Computed values

InAl4P3As2 (R3m), (11-20) face, t_film = 8.0 Å by PET-OMat-S (machine-learned potential) -> surface energy per unit area 0.71 J/m²
PdNi2 (C2/c), (001) face, t_film = 4.2 Å by EAM (force field) -> surface energy per unit area 1.57 J/m²
orthorhombic PtSi (Pnma), (010) surface, 7.2 Å film by LDA (remark: doubtful: it includes the strain energy of another functional's geometry) -> surface energy per unit area 1.95 J/m²
chalcopyrite Ga2PAs, (110) face, t_film = 9.8 Å by r2SCAN (remark: doubtful: it includes the strain energy of another functional's geometry) -> surface energy per unit area 0.83 J/m²